{"compound": "Ca3Cu2Al7", "space_group": "R-3m", "system": "neutral Al vacancy, site 18h at 0.16 0.84 0.26, Al-rich", "method": "DFT-r2SCAN", "remark": "ends as Cu on Al's site beside a vacancy of Cu", "defect formation energy [eV]": 1.37}
{"compound": "sillenite-type Bi12GeO20", "system": "Vac_O^0 defect, 24f site at (0.01, 0.37, 0.25), O-rich conditions", "method": "DFT-r2SCAN", "defect formation energy [eV]": 3.29}
{"compound": "thortveitite-type In2Si2O7", "system": "Vac_Si^0 defect, Si-rich limit", "method": "DFT-r2SCAN", "defect formation energy [eV]": 14.12}
{"compound": "Sn5Ir6B2", "space_group": "#189", "system": "Vac_Ir^0 defect, Ir-rich limit", "method": "DFT-r2SCAN", "defect formation energy [eV]": 1.34}
{"compound": "BaCuTeF", "space_group": "P4/nmm", "system": "neutral Cu vacancy, Cu-rich", "method": "DFT-r2SCAN", "defect formation energy [eV]": -0.09}
{"compound": "brownmillerite-type AlMnCa2O5", "system": "Vac_Al^0 defect, Al-rich limit", "method": "r2SCAN+U", "defect formation energy [eV]": 8.18}
{"compound": "RuGd7I12", "space_group": "#148", "system": "Vac_Ru^0 defect, Ru-rich limit", "method": "r2SCAN+rVV10", "defect formation energy [eV]": 1.46}
{"compound": "SiO2", "space_group": "#9", "system": "Vac_O^0 defect, under O-rich growth conditions, 4a site at x = 0.46, y = 0.33, z = 0.31", "method": "DFT-r2SCAN", "defect formation energy [eV]": 5.23}
{"compound": "GaHf2C", "space_group": "#194", "system": "Vac_C^0 defect, C-rich limit", "method": "DFT-r2SCAN", "defect formation energy [eV]": 3.67}
{"compound": "Cu2CaSi2", "space_group": "#139", "system": "Vac_Cu^0 defect, Cu-rich limit", "method": "DFT-r2SCAN", "defect formation energy [eV]": 1.45}
{"compound": "Sr13Ba2", "space_group": "#2", "system": "Vac_Sr^0 defect, under Sr-rich growth conditions, 1a site at x = 0, y = 0, z = 0", "method": "DFT-r2SCAN", "defect formation energy [eV]": 0.86}
{"compound": "Zn3YP3", "space_group": "#194", "system": "Vac_Y^0 defect, Y-rich limit", "method": "DFT-r2SCAN", "defect formation energy [eV]": 3.96}
{"compound": "Cu2P7", "space_group": "#12", "system": "Vac_P^0 defect, 4i, frac. coords. 0.47 0 0.64, μ_P at the P-rich limit", "method": "DFT-r2SCAN", "defect formation energy [eV]": 1.48}
{"compound": "Cr2F5", "space_group": "#15", "system": "Vac_Cr^0 defect, 4c site (0.25, 0.25, 0), under Cr-rich conditions", "method": "r2SCAN+U", "defect formation energy [eV]": 2.95}
{"compound": "K2NiF4-type ZrBa2O4", "system": "Vac_Zr^0 defect, Zr-rich limit", "method": "DFT-r2SCAN", "defect formation energy [eV]": 15.63}
{"compound": "GaPdMg", "space_group": "#189", "system": "Vac_Mg^0 defect, Mg-rich limit", "method": "DFT-r2SCAN", "defect formation energy [eV]": 1.77}